Computed values

1. reaction Ru(EtCp)2* + H* → Ru(EtCp)* + EtCpH* on Ru(0001), EtCpH: 1-ethylcyclopentadiene: RPBE//rev-vdW-DF2 (remark: this method puts whole depositions too far uphill) ΔEr (each adsorbed species calculated separately) -0.93 eV
2. reaction of adsorbed Ir(CH2CHCH2)2 with adsorbed H to give adsorbed Ir(CH2CHCH2) and CH3CHCH2 on silicon-terminated IrSi(011) (lattice constants b < a < c): optB88-vdW//rev-vdW-DF2 (remark: this method puts whole depositions too far uphill) ΔEr (each adsorbed species calculated separately) -0.51 eV